DFT results

r2SCAN, quasi-harmonic to first order predicts that Rb2Ba2Mg7Ga4F24 (space group Fd-3m) has a r²SCAN orientation-averaged coefficient of linear thermal expansion at room temperature of 21.6 ppm/°C, a r2SCAN-calculated mean Grüneisen constant at room temperature of 1.55 and a thermal pressure coefficient αK_T at room temperature calculated with r²SCAN of 4.10 MPa/K.
r2SCAN+rVV10, quasi-harmonic to first order gives AlLiP$_{2}$S$_{6}$ (space group P-31c, trigonal) a r²SCAN orientation-averaged coefficient of linear thermal expansion at room temperature of 15.6 ppm/°C, a r2SCAN-calculated mean Grüneisen constant at room temperature of 0.62, a thermal pressure coefficient αK_T at room temperature calculated with r²SCAN of 1.08 MPa/K, a r2SCAN lattice thermal expansion coefficient (1/a)(da/dT) at room temperature of 12.5 ppm/°C, an α$_{b}$ (300 K, r2SCAN) of 12.5 ppm/°C and a thermal expansion coefficient along the c axis at room temperature calculated with r2SCAN of 21.9 ppm/°C.
r2SCAN, quasi-harmonic to first order gives SiOS (space group I4$_{1}$/a, tetragonal) a r²SCAN orientation-averaged coefficient of linear thermal expansion at room temperature of 9.5 ppm/°C, a mean linear CTE (300–1000 K, r2SCAN) of 10.6 ppm/°C, a r2SCAN-calculated mean Grüneisen constant at room temperature of 0.30 and a thermal pressure coefficient αK_T at room temperature calculated with r²SCAN of 0.47 MPa/K.